Simulation summary

orthorhombic scandium silicide (ScSi) (Cmcm, No. 63), Sc-rich by 0.2 at.%
functional: r2SCAN + transition-state theory with r2SCAN vibrations
remark: this method missed its lab check on diffusion in compounds; a lower path may exist
Arrhenius activation energy at 300 °C of the net-transport (not tracer) diffusivity of Sc (along b): 3.79 eV
log10 of the net-transport (not tracer) diffusivity of Sc in cm²/s at 100 °C (along b): -53.2
log10 of the net-transport (not tracer) diffusivity of Sc in cm²/s at 300 °C (along b): -35.3
log10 of the net-transport (not tracer) diffusivity of Sc in cm²/s at 400 °C (along b): -30.4
prefactor of the net-transport (not tracer) diffusivity of Sc (along b): 0.01 cm²/s
activation volume of the net-transport (not tracer) diffusivity of Sc (along b): 0.84 atomic volumes